Compound, Space group, Case, Method, Remark, Result
TaNi6Al, P63/mmc, interstitial Ga, r2SCAN, with the framework broken, binding energy of a single interstitial Ga atom -4.09 eV
Zr3O, R-3c, interstitial Ga, r2SCAN, -, binding energy of a single interstitial Ga atom -2.15 eV; volume change on inserting one Ga atom 19.9 Å3; change in total magnetization of the cell upon insertion of one Ga atom 0.00 μB
HgCd5O6, C2/m, interstitial Ga, r2SCAN, -, binding energy of a single interstitial Ga atom -0.68 eV; volume change on inserting one Ga atom 33.8 Å3; change in total magnetization of the cell upon insertion of one Ga atom 0.00 μB